crystal & symmetry & method & remark & result \\
\hline
Ca3Ag2 & P-3m1 & DFT-r2SCAN & - & formation energy from the elements -0.19 eV/atom \\
rhombohedral Cu$_3$Co & R$\bar{3}$m & TM & doubtful: it includes the strain energy of another functional's geometry & formation energy from the elements 0.15 eV/atom \\
rhombohedral BaSrInRh$_3$O$_8$ & R3m & DFT-HSE06 & - & ω$_{max}$(Γ) of the simulation cell 612.0 1/cm \\
orthorhombic Na$_2$Ni$_3$Se$_4$ & Fmmm & DFT-PBEsol & - & V/N 19.5 Å³/atom \\